Calculated properties

* dreyerite (bismuth orthovanadate): r2SCAN shifted to the HSE06 gap long-wavelength refractive index 2.29, electronic part of the relative permittivity (ε<sub>el</sub>) 5.23, refractive index at 589 nm 2.38, birefringence in the long-wavelength limit 0.245, birefringence value (Δn) at λ = 589 nm 0.289, Abbe number (ν<sub>d</sub>) 18 [measured: BiVO4 (phase not stated): refractive index = 2.45 (single crystal, at 670 nm, mean refractive index)]
* InPtF<sub>7</sub> in P2<sub>1</sub>/c: r2SCAN shifted to the HSE06 gap long-wavelength refractive index 1.70, electronic part of the relative permittivity (ε<sub>el</sub>) 2.89, refractive index at 589 nm 1.73, birefringence in the long-wavelength limit 0.008, birefringence value (Δn) at λ = 589 nm 0.007, Abbe number (ν<sub>d</sub>) 34
* FeMnCsCl<sub>6</sub> in P312: r2SCAN+U+rVV10 shifted to the HSE06 gap long-wavelength refractive index 1.77, electronic part of the relative permittivity (ε<sub>el</sub>) 3.13, refractive index at 589 nm 1.89, birefringence in the long-wavelength limit 0.037, birefringence value (Δn) at λ = 589 nm 0.110, direct optical absorption onset E<sub>onset</sub> at 1 μm⁻¹ 2.35 eV
* Cu<sub>2</sub>GdO<sub>4</sub> in I4<sub>1</sub>/a: r2SCAN shifted to the HSE06 gap long-wavelength refractive index 2.61, electronic part of the relative permittivity (ε<sub>el</sub>) 6.83, refractive index at 589 nm 3.60, birefringence in the long-wavelength limit 0.614, birefringence value (Δn) at λ = 589 nm 1.019, direct optical absorption onset E<sub>onset</sub> at 1 μm⁻¹ 1.90 eV
* C<sub>2</sub>H<sub>5</sub>ClN<sub>4</sub> in P2<sub>1</sub>/c: r2SCAN+rVV10 shifted to the HSE06 gap long-wavelength refractive index 1.65, electronic part of the relative permittivity (ε<sub>el</sub>) 2.72, refractive index at 589 nm 1.67, birefringence in the long-wavelength limit 0.185, birefringence value (Δn) at λ = 589 nm 0.196, Abbe number (ν<sub>d</sub>) 42
* Ba8Y4CuW3O24 in I4/mmm: r2SCAN shifted to the HSE06 gap long-wavelength refractive index 2.03, electronic part of the relative permittivity (ε<sub>el</sub>) 4.14, refractive index at 589 nm 2.08, birefringence in the long-wavelength limit 0.032, birefringence value (Δn) at λ = 589 nm 0.043, direct optical absorption onset E<sub>onset</sub> at 1 μm⁻¹ 3.46 eV
* aluminium niobate in P2/c: r2SCAN shifted to the HSE06 gap long-wavelength refractive index 2.13, electronic part of the relative permittivity (ε<sub>el</sub>) 4.55, refractive index at 589 nm 2.19, birefringence in the long-wavelength limit 0.139, birefringence value (Δn) at λ = 589 nm 0.152, Abbe number (ν<sub>d</sub>) 30
* InLaBa<sub>2</sub>S<sub>5</sub> in Cmc2<sub>1</sub>: r2SCAN+rVV10 shifted to the HSE06 gap long-wavelength refractive index 2.33, electronic part of the relative permittivity (ε<sub>el</sub>) 5.43, refractive index at 589 nm 2.47, birefringence in the long-wavelength limit 0.040, birefringence value (Δn) at λ = 589 nm 0.047, direct optical absorption onset E<sub>onset</sub> at 1 μm⁻¹ 2.69 eV
* LaCa<sub>3</sub>P<sub>3</sub> in P2<sub>1</sub>3: r2SCAN shifted to the HSE06 gap long-wavelength refractive index 3.01, electronic part of the relative permittivity (ε<sub>el</sub>) 9.04, refractive index at 589 nm 3.78, direct optical absorption onset E<sub>onset</sub> at 1 μm⁻¹ 1.90 eV, calculated onset energy in excess of the band gap E<sub>g</sub> 0.02 eV, direct optical absorption onset E<sub>onset</sub> at 10 μm⁻¹ 2.32 eV
* ReKF<sub>6</sub> in R-3m: r2SCAN shifted to the HSE06 gap long-wavelength refractive index 1.57, electronic part of the relative permittivity (ε<sub>el</sub>) 2.46, refractive index at 589 nm 1.49, birefringence in the long-wavelength limit 0.032, birefringence value (Δn) at λ = 589 nm 0.223, direct optical absorption onset E<sub>onset</sub> at 1 μm⁻¹ 1.96 eV
* FeTlBr<sub>4</sub> in I4<sub>1</sub>/amd: r2SCAN+U+rVV10 shifted to the HSE06 gap long-wavelength refractive index 1.98, electronic part of the relative permittivity (ε<sub>el</sub>) 3.92, refractive index at 589 nm 2.13, birefringence in the long-wavelength limit 0.071, birefringence value (Δn) at λ = 589 nm 0.103, Abbe number (ν<sub>d</sub>) 5.9
* Cs3PbHg2Cl9 in P-3m1: r2SCAN+rVV10 shifted to the HSE06 gap long-wavelength refractive index 2.01, electronic part of the relative permittivity (ε<sub>el</sub>) 4.03, refractive index at 589 nm 2.17, birefringence in the long-wavelength limit 0.016, birefringence value (Δn) at λ = 589 nm 0.044, direct optical absorption onset E<sub>onset</sub> at 1 μm⁻¹ 2.75 eV
* Na2YPuS4 in P2/m: r2SCAN shifted to the HSE06 gap long-wavelength refractive index 2.23, electronic part of the relative permittivity (ε<sub>el</sub>) 4.99, refractive index at 589 nm 2.40, birefringence in the long-wavelength limit 0.206, birefringence value (Δn) at λ = 589 nm 0.327, direct optical absorption onset E<sub>onset</sub> at 1 μm⁻¹ 2.29 eV
* C16H28CuN4O14 in P-1: r2SCAN+rVV10 shifted to the HSE06 gap long-wavelength refractive index 1.63, electronic part of the relative permittivity (ε<sub>el</sub>) 2.67, refractive index at 589 nm 1.66, birefringence in the long-wavelength limit 0.240, birefringence value (Δn) at λ = 589 nm 0.256, Abbe number (ν<sub>d</sub>) 43
* HoErO<sub>2</sub>CN<sub>2</sub> in P3m1: r2SCAN shifted to the HSE06 gap long-wavelength refractive index 1.95, electronic part of the relative permittivity (ε<sub>el</sub>) 3.79, refractive index at 589 nm 1.98, birefringence in the long-wavelength limit 0.329, birefringence value (Δn) at λ = 589 nm 0.359, Abbe number (ν<sub>d</sub>) 39
* elpasolite ScKCs<sub>2</sub>Cl<sub>6</sub> in Fm-3m: r2SCAN+rVV10 shifted to the HSE06 gap long-wavelength refractive index 1.66, electronic part of the relative permittivity (ε<sub>el</sub>) 2.76, refractive index at 589 nm 1.69, Abbe number (ν<sub>d</sub>) 40, direct optical absorption onset E<sub>onset</sub> at 1 μm⁻¹ 5.90 eV, calculated onset energy in excess of the band gap E<sub>g</sub> 0.19 eV
* AcO<sub>4</sub>N in Pmmn: r2SCAN shifted to the HSE06 gap long-wavelength refractive index 1.84, electronic part of the relative permittivity (ε<sub>el</sub>) 3.40, refractive index at 589 nm 1.88, birefringence in the long-wavelength limit 0.193, birefringence value (Δn) at λ = 589 nm 0.213, Abbe number (ν<sub>d</sub>) 31
* AcTlOBr<sub>2</sub> in P4/nmm: r2SCAN+rVV10 shifted to the HSE06 gap long-wavelength refractive index 2.02, electronic part of the relative permittivity (ε<sub>el</sub>) 4.09, refractive index at 589 nm 2.10, birefringence in the long-wavelength limit 0.118, birefringence value (Δn) at λ = 589 nm 0.143, Abbe number (ν<sub>d</sub>) 18
* C<sub>10</sub>H<sub>15</sub>CuN<sub>3</sub>O<sub>4</sub> in P-1: r2SCAN+rVV10 shifted to the HSE06 gap long-wavelength refractive index 1.65, electronic part of the relative permittivity (ε<sub>el</sub>) 2.74, refractive index at 589 nm 1.68, birefringence in the long-wavelength limit 0.185, birefringence value (Δn) at λ = 589 nm 0.196, Abbe number (ν<sub>d</sub>) 32
* ordered Rb<sub>0.5</sub>K<sub>0.5</sub>FeS<sub>2</sub> in C2: r2SCAN+rVV10 shifted to the HSE06 gap long-wavelength refractive index 2.25, electronic part of the relative permittivity (ε<sub>el</sub>) 5.08, refractive index at 589 nm 2.48, birefringence in the long-wavelength limit 0.295, birefringence value (Δn) at λ = 589 nm 0.402, direct optical absorption onset E<sub>onset</sub> at 1 μm⁻¹ 2.63 eV
* CaK<sub>2</sub>P<sub>4</sub>O<sub>12</sub> in I-4: r2SCAN shifted to the HSE06 gap long-wavelength refractive index 1.56, electronic part of the relative permittivity (ε<sub>el</sub>) 2.43, refractive index at 589 nm 1.57, birefringence in the long-wavelength limit 0.009, birefringence value (Δn) at λ = 589 nm 0.009, Abbe number (ν<sub>d</sub>) 82
* Cs<sub>7</sub>SbH<sub>2</sub>Br<sub>2</sub> in Imm2: r2SCAN+rVV10 shifted to the HSE06 gap long-wavelength refractive index 2.08, electronic part of the relative permittivity (ε<sub>el</sub>) 4.31, refractive index at 589 nm 3.21, birefringence in the long-wavelength limit 0.009, birefringence value (Δn) at λ = 589 nm 1.596, direct optical absorption onset E<sub>onset</sub> at 1 μm⁻¹ 1.63 eV
* MnMgLi<sub>2</sub>Br<sub>6</sub> in R3: r2SCAN+U shifted to the HSE06 gap long-wavelength refractive index 1.88, electronic part of the relative permittivity (ε<sub>el</sub>) 3.52, refractive index at 589 nm 1.92, birefringence in the long-wavelength limit 0.003, birefringence value (Δn) at λ = 589 nm 0.005, Abbe number (ν<sub>d</sub>) 31
* PtCeH<sub>5</sub> in Imm2: r2SCAN shifted to the HSE06 gap long-wavelength refractive index 3.48, electronic part of the relative permittivity (ε<sub>el</sub>) 12.1, refractive index at 589 nm 2.61, birefringence in the long-wavelength limit 1.198, birefringence value (Δn) at λ = 589 nm 0.614, direct optical absorption onset E<sub>onset</sub> at 1 μm⁻¹ 0.67 eV